Calculated properties

Q: What does r2SCAN give for TlCuHfS3 [#63] (300 K)?
A: The median speed (heat carriers along the worst direction) is 1.3 km/s and the median lifetime (heat carriers along the worst direction) is 13 ps.

Q: What does r2SCAN give for BaGe4O9 [#150] (300 K)?
A: The median speed (heat carriers along the best direction) is 1.8 km/s and the median lifetime (heat carriers along the best direction) is 7.4 ps.

Q: What does r2SCAN+rVV10 give for beta-TcCl3 (600 K)?
A: The median speed (heat carriers along the worst direction) is 1.4 km/s and the median lifetime (heat carriers along the worst direction) is 14 ps.

Task: estimate the r2SCAN result for ZnSnO2 [#12] (300 K).
Answer: median speed (heat carriers along the best direction) 1.7 km/s and median lifetime (heat carriers along the best direction) 3.8 ps

Q: What does r2SCAN+rVV10 give for Pa2N3Cl [#12] (600 K)?
A: The median speed (heat carriers along the best direction) is 2.1 km/s and the median lifetime (heat carriers along the best direction) is 3.6 ps.

Q: What does r2SCAN+rVV10 give for CrPSe4 [#12] (300 K)?
A: The median speed (heat carriers along the best direction) is 1.9 km/s and the median lifetime (heat carriers along the best direction) is 30 ps.

Q: What does r2SCAN give for orthorhombic As2O5 (300 K)?
A: The median speed (heat carriers along the worst direction) is 1.9 km/s and the median lifetime (heat carriers along the worst direction) is 4.4 ps.

Task: estimate the r2SCAN+rVV10 result for B2S2O9 [#5] (300 K).
Answer: median speed (heat carriers along the best direction) 3.0 km/s and median lifetime (heat carriers along the best direction) 6.2 ps

Task: estimate the r2SCAN result for HgWO4 [C2/c] (at 300 K).
Answer: median speed (heat carriers along the worst direction) 1.1 km/s and median lifetime (heat carriers along the worst direction) 11 ps

Task: estimate the r2SCAN+U result for NiCo(TeO3)2 [C2] (at 300 K).
Answer: median speed (heat carriers along the best direction) 1.8 km/s and median lifetime (heat carriers along the best direction) 7.9 ps

Task: estimate the r2SCAN+U+rVV10 result for CoMn3O8 [#166] (300 K).
Answer: median speed (heat carriers along the best direction) 4.3 km/s and median lifetime (heat carriers along the best direction) 17 ps

Task: estimate the r2SCAN+rVV10 result for CsHoSiS4 [#19] (300 K).
Answer: median speed (heat carriers along the best direction) 1.2 km/s and median lifetime (heat carriers along the best direction) 8.3 ps

Q: What does r2SCAN give for edgarbaileyite (Hg6Si2O7) (300 K)?
A: The median speed (heat carriers along the best direction) is 1.5 km/s and the median lifetime (heat carriers along the best direction) is 8.4 ps.

Task: estimate the r2SCAN result for La4N2S3 [#58] (300 K).
Answer: median speed (heat carriers along the worst direction) 1.4 km/s and median lifetime (heat carriers along the worst direction) 11 ps

Task: estimate the r2SCAN+U result for KCrV2O7 [#13] (600 K).
Answer: median speed (heat carriers along the worst direction) 1.3 km/s and median lifetime (heat carriers along the worst direction) 3.2 ps

Task: estimate the r2SCAN result for LiAg3Ir2O6 [#12] (300 K).
Answer: median speed (heat carriers along the best direction) 2.1 km/s and median lifetime (heat carriers along the best direction) 9.8 ps